Q: What does r2SCAN on r2SCAN+rVV10 geometries give for a free-standing (100) film of 6 cation layers cut from polar orthorhombic (Pca21) ZrO2 (polar axis c, with 1 NH3 taken up on each face per 26 Å² cell) (remark: not checked against measurements; sensitive to the arrangement of H)?
A: The magnitude of the difference between its faces' vacuum levels is 0.00 eV.

Q: What does PBEsol on r2SCAN+rVV10 geometries give for a free-standing HfO₂ slab (parent phase: antipolar orthorhombic Pbca, orientation: (010), cation layers: 6) (indexed on a 10.0 × 5.2 × 5.0 Å cell, with 5 H2O taken up on each face per 50 Å² cell) (remark: not checked against measurements; some molecules are loosely bound and turn easily; sensitive to the arrangement of H)?
A: The magnitude of the difference between its faces' vacuum levels is 0.00 eV.

Task: estimate the LDA on r2SCAN+rVV10 geometries result for a free-standing (010) film of 6 cation layers cut from monoclinic (P21/c) Hf0.5Zr0.5O2 (Hf and Zr in alternate planes, with 2 NH3 taken up on each face per 27 Å² cell) (remark: not checked against measurements; sensitive to the arrangement of H).
Answer: magnitude of the difference between its faces' vacuum levels 0.06 eV